Computed values

MoF5* → MoF4* + F* on Mo(110) precovered with 10.7 NH/nm², supercell area of 1.12 nm² by harmonic transition-state theory on optB88-vdW//rev-vdW-DF2 (remark: the same calculation in rev-vdW-DF2 missed its lab check on clean surfaces' barriers; the barrier may be too high, as the path starts above the reactants' lowest state; the saddle has no imaginary mode on a rigid slab; the layer rearranges into a higher form than its reference, and a lower one may exist; may be too fast, as any rise to the separated fragments isn't counted) → log₁₀ of the reaction probability per gas-surface collision at 300 °C, without blocking by the layer 0.0
the reaction AlH3(N(CH3)3)* → AlH2(N(CH3)3)* + H* on Rh(111) precovered with 6.0 Cl per nm², 1.01 nm² cell by harmonic transition-state theory on RPBE//rev-vdW-DF2 (remark: the saddle has no imaginary mode on a rigid slab; the saddle is mainly another motion than the bond's breaking; may be too fast, as any rise to the separated fragments isn't counted) → log₁₀ of the reaction probability per gas-surface collision at 300 °C, without blocking by the layer 0.0
dissociation of adsorbed Ru(acac)2(CO)2 into Ru(acac)(CO)2* and acac* on ruthenium(10-15) bearing an H precoverage of 8.9 nm⁻², 1.69 nm² cell, acac: acetylacetonate by harmonic transition-state theory on rev-vdW-DF2 (remark: this method missed its lab check on clean surfaces' barriers; the barrier may be too high, as the path starts above the reactants' lowest state; any barrier to entering the layer is left out; DFT didn't follow the whole path; may be too fast, as any rise to the separated fragments isn't counted) → log₁₀ of the reaction probability per gas-surface collision at 300 °C, without blocking by the layer 0.0
Ir(CH2CHCH2)(CO)3* → Ir(CH2CHCH)(CO)3* + H* on Ir(111) precovered with 3.1 CH2CHCH2/nm², supercell area of 1.61 nm² by harmonic transition-state theory on RPBE//rev-vdW-DF2 (remark: the barrier may be far too high, as the path may not begin at the reactant's lowest pose; may be too fast, as any rise to the separated fragments isn't counted) → log₁₀ of the reaction probability per gas-surface collision at 300 °C, without blocking by the layer -18.2